{"compound": "ordered Hf0.5Zr0.5", "space_group": "P-6m2", "system": "-1.5% biaxial strain in the (0001) plane", "method": "PET-OMAD-S (machine-learned potential)", "total energy per atom referenced to zero strain [meV/atom]": 4.803, "mean in-plane stress σ_∥ (positive = tensile) [GPa]": -2.333}
{"compound": "TaSi5C5Sn", "space_group": "P3", "system": "-3% uniaxial strain along [11-20]", "method": "PET-OMat-S (machine-learned potential)", "total energy per atom referenced to zero strain [meV/atom]": 7.992, "tension-positive uniaxial stress [GPa]": -6.742}
{"compound": "BiSbI6", "system": "two-dimensional structure, -2% uniaxial strain along a shortest lattice vector", "method": "LDA", "total energy per atom referenced to zero strain [meV/atom]": 1.140, "uniaxial stress as force per unit width (positive for tension) [N/m]": -0.324}
{"compound": "copper(I) oxide", "space_group": "R-3m", "system": "+2.4% uniaxial strain along [1-100]", "method": "PBEsol", "total energy per atom referenced to zero strain [meV/atom]": -0.104, "tension-positive uniaxial stress [GPa]": -0.131}
{"compound": "PTO", "space_group": "Amm2", "system": "-3% biaxial strain in the (100) plane", "method": "PBE", "total energy per atom referenced to zero strain [meV/atom]": 9.545, "mean in-plane stress σ_∥ (positive = tensile) [GPa]": -4.307}
{"compound": "Mg2ZnO3", "space_group": "Immm", "system": "-1.6% biaxial strain in the (010) plane", "method": "rigid-ion Morse (force field)", "total energy per atom referenced to zero strain [meV/atom]": 5.386, "mean in-plane stress σ_∥ (positive = tensile) [GPa]": -6.009}
{"compound": "ordered W0.25Mo0.75Te2", "space_group": "Pmm2", "system": "+1% uniaxial strain along [001]", "method": "rev-vdW-DF2", "total energy per atom referenced to zero strain [meV/atom]": 0.876, "tension-positive uniaxial stress [GPa]": 1.153}
{"compound": "In2GaAs2Sb", "space_group": "P-3m1", "system": "-1.6% biaxial strain in the (0001) plane", "method": "MACE-MPA-0 (machine-learned potential)", "total energy per atom referenced to zero strain [meV/atom]": 2.635, "mean in-plane stress σ_∥ (positive = tensile) [GPa]": -1.130}
{"compound": "ScInN2", "space_group": "R-3m", "system": "+1.6% biaxial strain in the (0001) plane, other dimensions held", "method": "PET-OMat-S+D3(BJ) (machine-learned potential)", "total energy per atom referenced to zero strain [meV/atom]": 8.462, "mean in-plane stress σ_∥ (positive = tensile) [GPa]": 6.926}
{"compound": "ordered In0.75Ga0.25Se", "system": "two-dimensional structure, +2% biaxial strain in its plane", "method": "PET-MAD-S 1.6+D3(BJ) (machine-learned potential)", "total energy per atom referenced to zero strain [meV/atom]": 6.171, "average in-plane stress σ_2D (+ tensile, − compressive) [N/m]": 1.400}
{"compound": "epsilon-InSe", "space_group": "P-6m2", "system": "+2% biaxial strain in the (0001) plane", "method": "PBE+D3(BJ)", "total energy per atom referenced to zero strain [meV/atom]": 4.670, "mean in-plane stress σ_∥ (positive = tensile) [GPa]": 1.331}
{"compound": "SrBiO2I", "space_group": "Cmcm", "system": "+1% biaxial strain in the (010) plane", "method": "PBEsol", "total energy per atom referenced to zero strain [meV/atom]": 1.466, "mean in-plane stress σ_∥ (positive = tensile) [GPa]": 1.124}